{"formula": "zinc-blende InP", "sg": "F-43m", "case": "vacancy on the P sublattice complexed with substitutional Si on the In site, ground-state configuration in each charge state", "xc": "r2SCAN meta-GGA", "remark": "the pair may not be bound", "(2+/1+) charge transition level above the VBM [eV]": 0.28, "pressure coefficient of the energy separation from the VBM up to the (+2/+1) level [meV/GPa]": -118, "linear pressure coefficient of E_CBM − ε(+2/+1) [meV/GPa]": 204}
{"formula": "m-ZrO2", "case": "substitutional Ir on the Zr site, total magnetic moment 2 μB for q = +1 and 1 μB for q = 0", "xc": "HISS", "remark": "the spin is unsure; this method missed its lab check", "(1+/0) charge transition level above the VBM [eV]": 2.08, "(1+/0) charge transition level below the CBM [eV]": 4.06}
{"formula": "tellurobismuthite (Bi2Te3)", "case": "substitutional Zr on the Bi site", "xc": "r2SCAN+rVV10 with HSE06 band edges + a hydrogenic model with r2SCAN's band mass", "remark": "spin-orbit coupling matters here, and is left out; less sure for a partly filled d or f shell; this method missed its lab check", "(1+/0) charge transition level above the VBM [eV]": 0.84, "(1+/0) charge transition level below the CBM [eV]": 0.00}
{"formula": "beta-Si3N4", "sg": "P6_3/m", "case": "substitutional Tc on the Si site, total magnetic moment 1 μB for q = 0 and 0 μB for q = -1", "xc": "r2SCAN meta-GGA", "remark": "this method missed its lab check", "(0/1-) charge transition level above the VBM [eV]": 2.62, "(0/1-) charge transition level below the CBM [eV]": 2.37}